{"formula": "Sc2GeHfO7", "sg": "Cm", "case": "(001)-plane biaxial strain: +1%", "xc": "PBE", "CBM effective mass [m_0]": 1.66}
{"formula": "MgB2H8", "sg": "P42nm", "case": "(100)-plane biaxial strain: +1%", "xc": "LDA", "CBM effective mass [m_0]": 0.52}
{"formula": "PbSnPAs", "sg": "R3m", "xc": "PBE+D3(BJ)", "remark": "doubtful", "CBM effective mass [m_0]": 0.39}
{"formula": "GaAlAsP", "sg": "Pm", "xc": "PBEsol", "CBM effective mass [m_0]": 0.30}
{"formula": "BiSb3S6", "case": "two-dimensional (2D) nanosheet, uniaxial ΔL/L0 = +0.5% along the in-plane direction orthogonal to a shortest lattice vector", "xc": "PBE", "CBM effective mass [m_0]": 0.55}
{"formula": "GaAl3P2As2", "sg": "Pm", "case": "+2.4% [001] uniaxial strain", "xc": "GLLB-SC", "CBM effective mass [m_0]": 0.28}
{"formula": "Ag2LiScCl6", "sg": "Fm-3m", "case": "at a pressure of 3 GPa", "xc": "TASK", "CBM effective mass [m_0]": 0.45}
{"formula": "Ga6P5As", "sg": "C222", "xc": "r2SCAN", "remark": "doubtful", "CBM effective mass [m_0]": 0.42}
{"formula": "TiSi2C3", "sg": "Cmc21", "xc": "PBEsol", "CBM effective mass [m_0]": 0.53}
{"formula": "Na4SnO3", "sg": "Cc", "case": "-2.4% biaxial strain parallel to (100), zero out-of-plane strain", "xc": "PBEsol", "CBM effective mass [m_0]": 1.43}
{"formula": "KLaTi2O6", "sg": "Amm2", "xc": "PBE", "CBM effective mass [m_0]": 0.99}
{"formula": "CrAsO4 (chromic arsenate)", "sg": "Cmcm", "xc": "SCAN", "remark": "not the ground state", "CBM effective mass [m_0]": 0.76}
{"formula": "GeSi3O8", "sg": "C2", "case": "under uniaxial strain of -2.4% in the [100] direction, other dimensions fixed", "xc": "PBEsol", "CBM effective mass [m_0]": 0.59}
{"formula": "Hf2SSe3", "sg": "P3m1", "xc": "PBE+D3(BJ)", "remark": "doubtful: the gap is so narrow that the bands may be inverted", "CBM effective mass [m_0]": 0.44}
{"formula": "Cd2InGaO5", "sg": "P63/mmc", "case": "+0.8% biaxial strain in the (10-10) plane", "xc": "PBE", "remark": "doubtful: the gap is so narrow that the bands may be inverted", "CBM effective mass [m_0]": 0.09}
{"formula": "B3NP2", "sg": "P3m1", "xc": "PBEsol", "CBM effective mass [m_0]": 0.41}